DFT results

Q: What does r2SCAN+D3(BJ)-ATM give for Sr2Ca4GeO8 (I4/mmm) (remark: doubtful: it includes the strain energy of another functional's geometry)?
A: The enthalpy of mixing ΔH$_{mix}$ from the Fm-3m end members Ca$_6$GeO$_8$ and Sr$_6$GeO$_8$ is 39.16 meV per atom.